When CrHgS4Sr2 [No. 123] (+3% shear strain between [001] and [100]) is calculated with PBEsol, the directionally averaged hole effective mass (harmonic mean) is 0.152 mₑ, the largest single-site spin moment (m_max) is 2.800 Bohr magnetons, the energy relative to the unstrained structure is 0.091 meV per atom and the σ_shear is 0.042 GPa.

We ran MS2 on IMgScSe2 [No. 119] and found that its calculated E_g is 2.19 eV.